DFT results

Cu1 Ga3 P2 Se2 (P-4m2) / MS2 / theoretical width of the largest electronic gap close to EF 0.778 eV / theoretical HOMO-LUMO energy gap ΔEHL 0.778 eV